Calculated properties

At the derived from diffusion Monte Carlo on cohesion (with LDA's fixed nodes) and from the RPA on formation and cohesion (on r²SCAN's orbitals) level, CaAl2C2 (space group P-3m1) shows a RPA underestimate of E_coh of 0.34 eV/atom. According to DFT (r2SCAN), CrIr (space group No. 187) has a bulk modulus B of 221 GPa. At the DFT (r2SCAN) level, V₃CrRu₄ (space group No. 229) shows a rigidity modulus of 111 GPa and a Young modulus of 290 GPa. According to hybrid DFT (HSE06), LiAlH₄ (space group No. 18) has a calculated electronic band gap of 4.35 eV. At the DFT (r2SCAN) level, Ba₅Ti₂Tc₂O₁₃ (space group No. 63) shows a calculated electronic band gap of 0.77 eV. According to DFT (r2SCAN), Nb₄Ge₃ (space group No. 193) (remark: the magnetic order is undecided) has a net spin moment of 0.01 μ_B/atom. According to DFT (r2SCAN), a (1 0 1̄) slab of K₃Na₂SiP₃ (space group No. 14) has an E_surf of 0.34 J/m^2. According to r²SCAN+rVV10, MoS₃ (space group No. 1) has a density of 3.76 g cm⁻³, an energy above the lowest-energy combination of other phases of 16 meV/atom and a cohesive energy per atom of 4.54 eV/atom. According to r²SCAN+rVV10, Al₂SnAs₂ (space group No. 38) has a density of 4.43 g cm⁻³, an energy above the lowest-energy combination of other phases of 96 meV/atom, a cohesive energy per atom of 3.81 eV/atom and a Fermi-level density of states of 0.10 per eV per atom. According to DFT (r2SCAN), La₃CuO₅ (space group No. 1) has a volume of 17.8 Å³/atom. According to DFT (HSE06), Ca3NbO6 (space group P21) (start: HSE06) has an E_g (HSE06 starting point for G₀W₀) of 2.20 eV. At the DFT (r2SCAN) level, PdB (space group No. 1) shows a volume of 11.4 Å³/atom. At the DFT (r2SCAN) level, Sc₅C₃As (space group No. 58) shows a density of 4.01 g cm⁻³, an energy above the lowest-energy combination of other phases of 28 meV/atom, a cohesive energy per atom of 5.93 eV/atom and a Fermi-level density of states of 0.14 per eV per atom. According to r²SCAN+U, Na₂Mn₃SiO₆ (space group No. 157) has a formation energy per atom of -2.29 eV/atom. At the r²SCAN+DMFT at 600 K with a fixed double counting, paramagnetic level, VNiGe (space group No. 62) (double counting: fixed, bands: r2scan, kelvin: 600) shows a DMFT spectral gap in the paramagnetic state of 0.0 eV, a DMFT mass enhancement of 1.41, a coefficient of the T-linear electronic heat capacity per formula unit in DMFT of 8.2 mJ/(mol K²), a max. long-lived local moment m_z (DMFT, PM phase) of 0.38 Bohr magnetons and a largest instantaneous local magnetic moment along one axis from DMFT of 1.93 Bohr magnetons. According to DFT (r2SCAN), HfNbCu2 (space group P-1) has a formation energy per atom of -0.08 eV/atom.